Simulation summary

1. Na3GdBr6 (space group R3, no. 146), +1.5% [0001] uniaxial strain: LDA largest spin moment on one atom 6.900 μB
2. Cs2SrMn2F8 (space group R-3m, no. 166): r2SCAN largest spin moment on one atom 4.540 μB
3. KLi2Mn6O12 (space group P-3, no. 147): PBE+U largest spin moment on one atom 3.680 μB
4. Ba2CuCo2O5 (space group Immm, no. 71): PBE+U largest spin moment on one atom 2.580 μB